Computed values

Within hybrid DFT (HSE06), SrScNi2Ga2 (P-3m1) is found to have a formation energy per atom of -0.51 eV/atom.
Hg3BeS2Se2 (Cmm2) was studied in DFT-PBEsol, where its formation energy per atom equals -0.37 eV/atom.
Within DFT-PBEsol, CdS (P3m1) is found to have a formation energy per atom of -0.62 eV/atom. In the lab, CdS (hexagonal, P63mc) shows a formation enthalpy of -0.839 eV/atom.
Within DFT-PBEsol, AgCuNiSn (Pmmm) is found to have a formation energy per atom of -0.01 eV/atom.